## Al/Rh-terminated RhAl(110) with Cl at the transition state for inward diffusion, 1.3 Cl atoms/nm², between its most stable site on the surface and that 2.15 to 4.3 Å deep
rev-vdW-DF2 results
remark: the saddle leads to a state with a displaced host atom
nearest-neighbor Cl–Al distance: 2.17 angstrom
nearest-neighbor Cl–Rh distance: 2.20 angstrom